DFT results

compound & symmetry & functional & remark & result \\
\hline
hexagonal PtGdAs & #194 & r²SCAN & - & site magnetic moment (max.) 7.06 μ_B; magnetization 1.34 T; absolute DOS spin polarization at E_F 34 %; energy by which FM order is favored over the best competing order 9 meV per magnetic atom \\
tetragonal Ga₃Co₉Nb₅Ge₂ & #81 & r²SCAN & - & site magnetic moment (max.) 1.38 μ_B; magnetization 0.41 T; absolute DOS spin polarization at E_F 100 %; energy by which FM order is favored over the best competing order 74 meV per magnetic atom \\
CrTiO4 & Cmmm & r2SCAN+U & - & site magnetic moment (max.) 1.94 μ_B; magnetization 0.39 T; absolute DOS spin polarization at E_F 100 %; energy by which FM order is favored over the best competing order 28 meV per magnetic atom \\
orthorhombic CrMn₂Cl₆ & #58 & r2SCAN+U & - & site magnetic moment (max.) 4.45 μ_B; magnetization 0.00 T; energy by which FM order is favored over the best competing order -23 meV per magnetic atom \\
orthorhombic IrRhEu & #74 & r²SCAN & - & site magnetic moment (max.) 6.69 μ_B; magnetization 1.32 T; absolute DOS spin polarization at E_F 74 %; energy by which FM order is favored over the best competing order 58 meV per magnetic atom \\
trigonal Mn₆Y₂O₉ & #162 & r2SCAN+U & - & site magnetic moment (max.) 4.20 μ_B; magnetization 0.00 T; energy by which FM order is favored over the best competing order -37 meV per magnetic atom \\
triclinic Mn₂OF₃ & #2 & r2SCAN+U & - & site magnetic moment (max.) 4.21 μ_B; magnetization 0.00 T; energy by which FM order is favored over the best competing order -6 meV per magnetic atom \\
rhombohedral Cr₂ZnF₁₂ & #148 & r2SCAN+U & the magnetic order is undecided & site magnetic moment (max.) 0.85 μ_B; magnetization 0.12 T; energy by which FM order is favored over the best competing order 0.0 meV per magnetic atom \\